Simulation summary

* Pd3C2 (P-31m): r2SCAN formation energy 0.07 eV/atom
* VCu₂Au (P4/nmm, tetragonal): r2SCAN formation energy 0.00 eV/atom
* In₂O (P-3m1, trigonal): r2SCAN formation energy -0.97 eV/atom
* Zn2GaO3(NO3) (Pbca): r2SCAN+rVV10 formation energy -1.29 eV/atom
* Lu₂ZnO₄ (P-3m1, trigonal): r2SCAN formation energy -3.10 eV/atom
* SnGe5Si (R-3m): r2SCAN formation energy 0.13 eV/atom
* Ga₃MoO₆ (Ia-3, cubic): r2SCAN formation energy -1.94 eV/atom
* YRh2Pt4AuAl4 (I4/mmm): r2SCAN formation energy -1.09 eV/atom
* Zn₃CoTe₅ (Pmma, orthorhombic): r2SCAN+rVV10 formation energy -0.31 eV/atom
* NiGe₃ (P-3m1, trigonal), no spin: r2SCAN formation energy -0.08 eV/atom
* Ca₃MoO₅ (P6₃/mmc, hexagonal): r2SCAN formation energy -2.65 eV/atom
* Na₂SiH₆ (P-3m1, trigonal): r2SCAN formation energy -0.14 eV/atom